Simulation summary

## LaCl3(10-10), ligand transfer Cl* + Al(CH3)3 → CH3* + AlCl(CH3)2, which hands CH3 to a top La atom (originally bonded to 8 Cl), 1.96 nm² cell
r2SCAN+rVV10 results
length of the new C-La bond in the product: 2.77 Å